DFT results

Crystal; Symmetry; Case; Theory; Remark; Result
tetragonal BaCu2O2; I41/amd, no. 141; -4.5% (100) biaxial strain, out-of-plane dimension fixed; PW91; -; hole effective mass m_h* harmonically averaged over directions 0.673 m0
orthorhombic KYHf2O6; Amm2, no. 38; fixed KLaHf2O6 cell; r2SCAN; -; hole effective mass m_h* harmonically averaged over directions 1.566 m0
trigonal LiMgAlF6; P312, no. 149; -; r2SCAN+D3(BJ); doubtful; hole effective mass m_h* harmonically averaged over directions 2.394 m0
CaZrO3; Pnma; -; PBEsol; -; hole effective mass m_h* harmonically averaged over directions 1.516 m0
trigonal InNO4; P3121, no. 152; -; r2SCAN; doubtful; hole effective mass m_h* harmonically averaged over directions 6.820 m0
cubic perovskite PbSnO3; -; -; vdW-DF-C09; doubtful; hole effective mass m_h* harmonically averaged over directions 1.553 m0
Al5P2As3; Imm2; on the lattice of Ga5P2As3; r2SCAN; -; hole effective mass m_h* harmonically averaged over directions 0.356 m0
vacancy-ordered double perovskite Rb2SnCl6; -; uniaxial strain ε = +1.5% along [110]; r2SCAN; doubtful; hole effective mass m_h* harmonically averaged over directions 1.581 m0
orthorhombic Sn2GeSiO8; Cmm2, no. 35; -3.6% (010) biaxial strain, out-of-plane dimension fixed; PBEsol; -; "hole effective mass m_h* harmonically averaged over directions 1.422 m0; strain energy 59.18 meV atom⁻¹; mean in-plane stress (negative in compression) -27.31 GPa"
tetragonal Pb2ZrSnO6; I4mm, no. 107; -; PBEsol; -; hole effective mass m_h* harmonically averaged over directions 0.656 m0
tetragonal Ge2Si; I-4m2, no. 119; -; rev-vdW-DF2; -; hole effective mass m_h* harmonically averaged over directions 0.088 m0
rhombohedral Bi2Sb2Se3Te3; R3m, no. 160; -; PBE+D3(BJ); doubtful: the gap is so narrow that the bands may be inverted; hole effective mass m_h* harmonically averaged over directions 0.115 m0